Calculations on ZrTaO4 in C2/m with a calculation of effective masses (r2SCAN on HSE06's structure, without spin-orbit coupling) (remark: or more) yield a smallest energy separation to the next band among states near the valence band maximum of 3.00 eV, a maximum eigenvalue of the hole effective-mass tensor of 50 m₀ and a splitting between the top two valence bands at the VBM of 3.00 eV. Calculations on zinc-blende cadmium(II) selenide with a calculation of effective masses (r2SCAN on HSE06's structure, without spin-orbit coupling) yield a smallest energy separation to the next band among states near the valence band maximum of 0.00 eV, a lowest hole effective mass in any crystal direction of 0.78 m₀, a maximum eigenvalue of the hole effective-mass tensor of 0.78 m₀, a splitting between the spin-up and spin-down valence band maxima of 0.00 eV and a splitting between the top two valence bands at the VBM of 0.00 eV. Experimentally, CdSe (wurtzite, P63mc) has a hole mass of 0.63 m_e (density-of-states, valence band v1). With r²SCAN, we obtain for RhYO3 in Pnma, no. 62 a smallest energy separation to the next band among states near the valence band maximum of 0.00 eV, a lowest hole effective mass in any crystal direction of 1.70 m₀, a maximum eigenvalue of the hole effective-mass tensor of 3.86 m₀, a splitting between the spin-up and spin-down valence band maxima of 0.00 eV and a splitting between the top two valence bands at the VBM of 0.14 eV.